Calculated properties

We ran transition-state theory on rev-vdW-DF2//r2SCAN+rVV10 on the reaction O-AlMeCl* + O3 → O-AlCl(CH2-OOOH)* (oxidant's insertion; following O-H* + AlMe2Cl → O-AlMeCl* + CH4; the grafted Al is bonded to one O and one OH of the surface) on α-cristobalite SiO2(101) with 4.9 single silanols per nm² (1.63 nm² cell) (remark: not checked against measurements; one determinant describes ozone poorly; the saddle may be that of another motion) and found that its log10 of the rate of crossing the barrier in s⁻¹ (from the gas at 1 Torr, per free site, 100 °C) is -3.8, its log10 of the rate of crossing the barrier in s⁻¹ (from the gas at 1 Torr, per free site, 200 °C) is -2.6, its log10 of the rate of crossing the barrier in s⁻¹ (from the gas at 1 Torr, per free site, 300 °C) is -1.7, its log10 of the rate of crossing the barrier in s⁻¹ (from the gas at 1 Torr, per free site, 400 °C) is -1.1, its log10 of the rate constant of crossing the barrier in s⁻¹ (from the adsorbed state, 100 °C) is 2.8 and its log10 of the rate constant of crossing the barrier in s⁻¹ (from the adsorbed state, 200 °C) is 4.8.